DFT results

- AlH4Tl (I4/mcm, tetragonal): GLLB-SC reciprocal of the direction-averaged inverse hole effective mass 0.515 mₑ
- α-SeSn, under uniaxial strain of +1.5% in the [010] direction: rev-vdW-DF2 (remark: doubtful) reciprocal of the direction-averaged inverse hole effective mass 0.260 mₑ [measured: unstrained SeSn (orthorhombic, distorted NaCl, Pnma): hole mass = 0.15 m_e]
- Cd5SnS5Se (P3m1), at 0.5 GPa: DFT (r2SCAN) (remark: doubtful) reciprocal of the direction-averaged inverse hole effective mass 0.454 mₑ
- HfO8Ti2Zr (Cmm2, orthorhombic): DFT (PBE) reciprocal of the direction-averaged inverse hole effective mass 2.567 mₑ
- AsB2Ga2N3 (Pmm2, orthorhombic), at 4 gigapascals: DFT-LDA reciprocal of the direction-averaged inverse hole effective mass 0.892 mₑ
- HfO8TiZr2 (I-42m, tetragonal): TASK (remark: doubtful) reciprocal of the direction-averaged inverse hole effective mass 2.353 mₑ
- Ge3O8Si (Immm, orthorhombic), under biaxial strain of -3% in the (001) plane, other dimensions fixed: PBEsol+D3 reciprocal of the direction-averaged inverse hole effective mass 1.260 mₑ, strain energy 40.52 meV atom⁻¹, mean in-plane normal stress in the tension-positive convention -25.62 GPa
- SiGe (Imm2), +1% biaxial strain in the (010) plane: DFT (PBEsol) reciprocal of the direction-averaged inverse hole effective mass 0.137 mₑ, strain energy 2.315 meV atom⁻¹, mean in-plane normal stress in the tension-positive convention 1.808 GPa
- CrO6W (Amm2, orthorhombic): rev-vdW-DF2 reciprocal of the direction-averaged inverse hole effective mass 1.552 mₑ
- Al2GaInSb4 (Pm, monoclinic), under uniaxial strain of -1% in the [001] direction: DFT (PBEsol) (remark: doubtful: the gap is so narrow that the bands may be inverted) reciprocal of the direction-averaged inverse hole effective mass 0.088 mₑ
- Mo2S6W (Cm, monoclinic), under biaxial strain of +3% in the (001) plane, other dimensions fixed: GFN1-xTB (tight binding) reciprocal of the direction-averaged inverse hole effective mass 0.888 mₑ, strain energy 19.36 meV atom⁻¹, mean in-plane normal stress in the tension-positive convention 5.628 GPa
- Bi2Te3, two-dimensional crystal: DFT (PBEsol) (remark: doubtful: two programs disagree under PBEsol) reciprocal of the direction-averaged inverse hole effective mass 0.614 mₑ
- CaO6Sn2Sr (Fm-3m, cubic), at 7.5 gigapascals: PBE+D3 reciprocal of the direction-averaged inverse hole effective mass 1.014 mₑ
- WMo3O12 (Pm): rVV10 reciprocal of the direction-averaged inverse hole effective mass 1.770 mₑ
- O2Si (C2221, orthorhombic), -3% (100) biaxial strain: DFT (r2SCAN) (remark: doubtful) reciprocal of the direction-averaged inverse hole effective mass 2.365 mₑ
- Al2GaInO6 (R3, rhombohedral), under uniaxial strain of +3% in the [11-20] direction: DFT (PBE) (remark: doubtful) reciprocal of the direction-averaged inverse hole effective mass 1.681 mₑ
- cubic CaHfO3: DFT (PBE) (remark: doubtful) reciprocal of the direction-averaged inverse hole effective mass 1.304 mₑ
- O6Pb2SnTi (P4/mmm, tetragonal): DFT (r2SCAN) reciprocal of the direction-averaged inverse hole effective mass 0.538 mₑ
- InN3ScY (I4mm, tetragonal), -2% (100) biaxial strain: DFT (r2SCAN) reciprocal of the direction-averaged inverse hole effective mass 0.420 mₑ, strain energy 13.14 meV atom⁻¹, mean in-plane normal stress in the tension-positive convention -8.358 GPa
- S2Sn, two-dimensional crystal: revPBE+D3(BJ) reciprocal of the direction-averaged inverse hole effective mass 0.863 mₑ
- Mo3Te8W (Imm2, orthorhombic): DFT-LDA reciprocal of the direction-averaged inverse hole effective mass 1.355 mₑ
- CuAu-ordered InGaP2 (P-4m2): PBE+D3(BJ) reciprocal of the direction-averaged inverse hole effective mass 0.167 mₑ
- W2Mo2SSe7 (Pm), +1.5% biaxial strain in the (001) plane: DFT-LDA reciprocal of the direction-averaged inverse hole effective mass 0.821 mₑ
- O5Ta2 (Cm, monoclinic): DFT-LDA reciprocal of the direction-averaged inverse hole effective mass 2.229 mₑ
- BaO3P (P21/c, monoclinic), under uniaxial strain of +1.5% in the [100] direction: rSCAN reciprocal of the direction-averaged inverse hole effective mass 3.123 mₑ
- wurtzite CdTe (P63mc): DFT-LDA reciprocal of the direction-averaged inverse hole effective mass 0.157 mₑ, G_VRH 15.37 GPa, VRH Young's modulus 41.55 GPa, second-order elastic constant C11 68.24 GPa, second-order elastic constant C12 38.62 GPa [measured: CdTe (F-43m): hole mass = 0.63 m_e, shear modulus = 14.2 GPa, Young's modulus = 38.1 GPa (literature aggregate value)]
- Zn2SiGeN4 (Pc), +2% biaxial strain in the (001) plane, other dimensions held: mBJ reciprocal of the direction-averaged inverse hole effective mass 1.270 mₑ
- Tl2LiSbI6 (Fm-3m): DFT (PBEsol) reciprocal of the direction-averaged inverse hole effective mass 1.211 mₑ
- Cl4Sn (P2/c, monoclinic): PBE+D3(BJ) (remark: doubtful) reciprocal of the direction-averaged inverse hole effective mass 1.998 mₑ
- Ge3Si11 (R3m), +1% uniaxial strain along [0001]: GFN1-xTB (tight binding) reciprocal of the direction-averaged inverse hole effective mass 0.236 mₑ, strain energy 0.925 meV atom⁻¹, longitudinal stress in uniaxial tension (+) or compression (−) 1.320 GPa
- La2O6ScY (Amm2, orthorhombic), at 10 gigapascals: DFT (PBEsol) (remark: doubtful) reciprocal of the direction-averaged inverse hole effective mass 1.179 mₑ
- Ba2OTe (P3m1, trigonal): GLLB-SC (remark: doubtful) reciprocal of the direction-averaged inverse hole effective mass 1.554 mₑ